First-principles data

At the MS2 level, cubic InLuLiCa (space group F$\bar{4}$3m, No. 216) (remark: doubtful: it includes the strain energy of another functional's geometry) shows a ΔH$_{f}$ of -0.2 eV atom⁻¹.
At the SOGGA level, cubic LuMg$_{3}$ (space group Fm$\bar{3}$m, No. 225) shows a ΔH$_{f}$ of 0.0 eV atom⁻¹.
According to DFT (r2SCAN), hexagonal SnAuBa (space group P$\bar{6}$m2, No. 187) has a ΔH$_{f}$ of -0.8 eV atom⁻¹.
At the SCAN level, triclinic ordered TiS$_{2}$Br$_{1.5}$Cl$_{0.5}$ (space group P1, No. 1) (remark: doubtful: it includes the strain energy of another functional's geometry) shows a ΔH$_{f}$ of -1.2 eV atom⁻¹.
According to DFT-PBEsol, orthorhombic Zn$_{2}$MgTe$_{3}$ (space group Pmn2$_{1}$, No. 31) has a ΔH$_{f}$ of -0.5 eV atom⁻¹.
According to DFT (r2SCAN), orthorhombic IrMo (space group Amm2, No. 38) has a ΔH$_{f}$ of -0.2 eV atom⁻¹.
According to DFT (r2SCAN), rhombohedral Co$_{3}$Pt$_{2}$ (space group R$\bar{3}$m, No. 166) has a ΔH$_{f}$ of 0.0 eV atom⁻¹.
According to WC, tetragonal AlAgZr$_{2}$ (space group P4/mmm, No. 123) has a ΔH$_{f}$ of -0.3 eV atom⁻¹.